DFT results

We ran ωB97M-V//r2SCAN+rVV10 on the reaction SiH2Cl* → SiH* + HCl(g) (elimination from an adsorbed fragment; the group's Cl leaves with one of its own H atoms) at the two atoms of one dimer (Si-SiH2Cl and Si-H) on hydrogen-passivated (2×1) reconstruction of the silicon (001) surface, outside the reaction site (2.36 nm² cell) (remark: not checked against measurements) and found that its activation barrier (from the start of the path) is 3.16 eV and its reverse barrier (from the adsorbed products) is 0.46 eV.
When the reaction Br* + H* → HBr(g) (recombinative desorption) at two neighbouring rebonded atoms at a step's foot (Si-Br and Ge-H) on 2×1-reconstructed Si(001) with rebonded SB steps, otherwise Cl-terminated (4.73 nm² cell) is calculated with RPBE//r2SCAN+rVV10 (remark: r2SCAN+rVV10 missed its lab check on barriers; the saddle may be that of another motion), the activation barrier is 2.06 eV, the reverse barrier (from the adsorbed products) is 0.06 eV and the overall barrier (largest rise from any state to a later one, desorption included) is 2.34 eV.
We ran r2SCAN+rVV10 on the ligand transfer F* + SiHCl(CH3)2 → Cl* + SiHF(CH3)2, which hands Cl to a top Si atom (originally bonded to 3 O and 1 F) on amorphous SiO₂ surface with an F coverage of 4.1 nm⁻² (1.45 nm² cell) (remark: this method missed its lab check on barriers; one patch of a glass that a learned potential made) and found that its activation barrier (from the adsorbed state) is 1.80 eV, its transition-state energy (relative to the separated reactants) is 1.33 eV, its reverse barrier (from the adsorbed products) is 1.51 eV and its overall barrier (largest rise from any state to a later one, desorption included) is 1.80 eV.
When the etch step (*N)2(*NH)Si(NH2) + HF(g) → (*N)2(*NH)SiF + NH3(g) (HF replacing NH2) on a-Si₃N₄ (NH₂ areal density = 4.3 nm⁻², NH areal density = 4.3 nm⁻²) (at the Si that starts bonded to N at 1.71, N at 1.71, N at 1.81 and N at 1.85 Å, whose 1.71 Å bond breaks, 1.16 nm² cell) is calculated with r2SCAN+rVV10 (remark: this method missed its lab check on barriers; its edge-sharing tetrahedra may be unusually reactive; one patch of a glass that a learned potential made; one site of one small amorphous model; other bonds change too; the surface is metastable, as it has a lower form), the activation barrier (from an intermediate) is 0.97 eV, the transition-state energy (relative to the separated reactants) is 0.11 eV, the reverse barrier (from an intermediate) is 2.01 eV and the overall barrier (largest rise from any state to a later one, desorption included) is 0.98 eV.
We ran HSE06-D3(BJ)//r2SCAN+rVV10 on the ligand transfer F* + TiCl4 → Cl* + TiFCl3, which hands Cl to a top Hf atom (originally bonded to 5 F and 3 O) on fluorinated m-HfO₂(1̄11), F areal density 18.3 × 10¹⁴ cm⁻² (1.31 nm² cell) (remark: r2SCAN+rVV10 missed its lab check on barriers; a higher saddle may lie on the way; the saddle may be that of another motion; the starting site has a lower form; the surface is metastable, as it has a lower form) and found that its activation barrier (from the adsorbed state) is 0.43 eV, its transition-state energy (relative to the separated reactants) is -0.39 eV and its reverse barrier (from the adsorbed products) is 0.08 eV.
We ran RPBE//r2SCAN+rVV10 on the reaction SiH2* → SiH* + H* (decomposition of an adsorbed fragment; the group's H moves to a surface Si atom that is bonded to its site) bridging neighbouring atoms of two dimers in one row (Si and Si) on otherwise bare Si(001)-2×1 with one C atom in the nearest like top site that isn't bonded to the site (2.36 nm² cell) (remark: r2SCAN+rVV10 missed its lab check on barriers; a state with two lone dangling bonds may have a lower, spin-polarized form) and found that its activation barrier is 0.74 eV and its reverse barrier is 0.85 eV.
We ran r2SCAN+rVV10 on the etch step (*Ge)2(*GeH)GeH + H2O(g) + NH3(g) → (*Ge)2(*GeH)Ge(OH) + H2(g) + NH3(g) (H2O replacing H, with NH3 as the proton's relay) on Ge(100)(2×1) with two H atoms per dimer (one on each Ge) (1.28 nm² cell) (remark: this method missed its lab check on barriers) and found that its activation barrier (from the adsorbed state) is 1.39 eV, its transition-state energy (relative to the separated reactants) is 0.67 eV, its reverse barrier (from the adsorbed products) is 1.13 eV and its overall barrier (largest rise from any state to a later one, desorption included) is 1.39 eV.
When the reaction IMe → C5H7N2* + H* (by C-H scission, on the surface's metal atoms; IMe = 1,3-dimethylimidazol-2-ylidene) on bare TiN(100) (1.16 nm² cell) is calculated with optB88-vdW//r2SCAN+rVV10 (remark: r2SCAN+rVV10 missed its lab check on barriers), the activation barrier (from the adsorbed state) is 1.50 eV and the transition-state energy (relative to the separated reactants) is -0.03 eV.
When the reaction pyrrole → NC4H4* + H* (by N-H scission) on bare Mo(110) (1.12 nm² cell) is calculated with rev-vdW-DF2//r2SCAN+rVV10 (remark: r2SCAN+rVV10 missed its lab check on barriers), the activation barrier (from the adsorbed state) is 0.90 eV and the transition-state energy (relative to the separated reactants) is -1.35 eV.